* Ir4NiSi2 (R-3m): DFT-r2SCAN average DOS within approximately ±0.2 eV of the Fermi level 0.554 states/eV per atom
* Ag5Li (Pmmm), on the lattice of Ag5Cu: AM05 average DOS within approximately ±0.2 eV of the Fermi level 0.264 states/eV per atom
* ZrNbRuC (P-6m2): r2SCAN+SOC average DOS within approximately ±0.2 eV of the Fermi level 0.584 states/eV per atom
* VNi2 (Cmcm): DFT-HSE06 average DOS within approximately ±0.2 eV of the Fermi level 0.346 states/eV per atom, degree of spin polarisation around EF -5.99 %, maximum local spin moment 0.598 μ_B
* ZrNbMoRu (F-43m): DFT-HSE06 average DOS within approximately ±0.2 eV of the Fermi level 0.686 states/eV per atom, mean carrier speed at the Fermi energy 4.782 10⁵ m/s, G_Hill 92.79 GPa, isotropic Young's modulus in the Voigt–Reuss–Hill (VRH) scheme 243.2 GPa, single-crystal elastic constant C11 414.9 GPa, single-crystal elastic constant C12 113.9 GPa
* Ba2WO4 (I4/mmm): WC average DOS within approximately ±0.2 eV of the Fermi level 0.360 states/eV per atom
* CuPtAl2 (Pmmm), on the lattice of IrPtAl2: DFT-PBEsol average DOS within approximately ±0.2 eV of the Fermi level 0.323 states/eV per atom, mean carrier speed at the Fermi energy 7.472 10⁵ m/s, orientationally averaged unscreened plasma frequency 6.660 eV, orientationally averaged ρλ figure of merit 9.851 10⁻¹⁶ Ω m²
* AuCu4 (I4/m): WC average DOS within approximately ±0.2 eV of the Fermi level 0.300 states/eV per atom
* Sn3TiS2Se3 (P3m1): v2-sregTM average DOS within approximately ±0.2 eV of the Fermi level 0.364 states/eV per atom
* MoPd2 (Cmcm): HISS average DOS within approximately ±0.2 eV of the Fermi level 0.368 states/eV per atom
* Nb2WTiSi4 (Pmm2): DFT-r2SCAN average DOS within approximately ±0.2 eV of the Fermi level 0.443 states/eV per atom
* La2TeS (R3m), at the lattice parameters of Y2TeS: r2SCAN+SOC average DOS within approximately ±0.2 eV of the Fermi level 0.163 states/eV per atom, mean carrier speed at the Fermi energy 3.610 10⁵ m/s
* CuPt-type Ga2AsSb: DFT (LDA) average DOS within approximately ±0.2 eV of the Fermi level 0.027 states/eV per atom
* NiCoO2 (R-3m): r2SCAN+rVV10 (remark: doubtful: a missing or small moment may come from starting with too little spin, or none) average DOS within approximately ±0.2 eV of the Fermi level 0.199 states/eV per atom, mean carrier speed at the Fermi energy 4.169 10⁵ m/s
* Pt5Ni (P4/mmm): AM05 average DOS within approximately ±0.2 eV of the Fermi level 1.741 states/eV per atom, degree of spin polarisation around EF -7.38 %, maximum local spin moment 0.464 μ_B
* Pb4GeSn3 (P2): DFT-r2SCAN average DOS within approximately ±0.2 eV of the Fermi level 0.168 states/eV per atom